First-principles data

At the r²SCAN level, La3Ni6Si2 (space group Im-3m) shows a net moment of 0.00 μB/atom.
At the HSE level, barite-type MnBaO₄ shows a calculated band gap of 1.79 eV.
According to r²SCAN, La2Al2Sn (space group Cmcm) has an energy of formation of -0.69 eV/atom.
According to r²SCAN, a (010)-oriented RuGa₁₅Si₁₆O₄₈ surface (space group #8) has a surface energy of 1.54 J/m2.
At the r²SCAN level, CuAu-I-type PdMn shows an energy of the cheapest swap of two unlike atoms of 1.37 eV.
According to LDA, a (001)-oriented Ta₂BaRb₂O₇ surface (space group #139) has an ionization energy of 4.15 eV.
In experiments on CaTa2O6 (phase not stated), the band gap is 4.0 eV. At the HSE level, CaTa2O6 (space group Pm-3) shows a calculated band gap of 3.99 eV.
At the GW (G0W0 from r²SCAN) level, Ga₆Ba₂O₁₁ (space group #58) (start: r²SCAN) shows a calculated band gap of 5.29 eV.